DFT results

## amorphous In-Zn oxide (In:Zn = 1:5), Zn atom (bonded to 3 O; 3.02 Å from the defect) at an O vacancy with one H 3.5 Å away (charge -1; as H on metal; the missing O was bonded to 1 In and 3 Zn; the metals nearest to the vacant site are In at 1.6 Å, Zn at 1.9 Å, Zn at 2.6 Å, Zn at 2.6 Å and Zn at 3.0 Å)
HSE06 on r2SCAN geometries results
remark: such values missed their lab check; a learned potential made the glass; metals trap two of the electrons, and in HSE06 such forms are almost never as stable as charge +1; includes a lasting rearrangement of the glass
quadrupole coupling C_Q of ⁶⁷Zn: 53.2 MHz

## gallium zinc oxide (amorphous, 1 Ga per 5 Zn), Zn atom (bonded to 4 O; 3.84 Å from the defect) (the higher in coupling of 2 such) at an O vacancy holding one H (charge -1; as H on metal; the missing O was bonded to 1 Ga and 2 Zn; nearest metals Ga at 1.5 Å, Zn at 1.5 Å, Zn at 1.9 Å, Zn at 3.1 Å and Zn at 3.2 Å)
HSE06 on r2SCAN geometries results
remark: such values missed their lab check; a learned potential made the glass; it may ionize in a larger cell; metals trap two of the electrons, and in HSE06 such forms are almost never as stable as charge +1
quadrupole coupling C_Q of ⁶⁷Zn: 32.2 MHz

## gallium zinc oxide (amorphous, 1 Ga per 2 Zn), Zn atom (bonded to 4 O; 3.29 Å from the defect) at interstitial H (charge -1; as H on metal; nearest metals Zn at 1.6 Å, Zn at 2.0 Å, Zn at 2.7 Å, Zn at 2.9 Å and Zn at 3.0 Å)
HSE06 on r2SCAN geometries results
remark: such values missed their lab check; a learned potential made the glass; usually not the lowest form at this charge; includes a lasting rearrangement of the glass
quadrupole coupling C_Q of ⁶⁷Zn: 22.6 MHz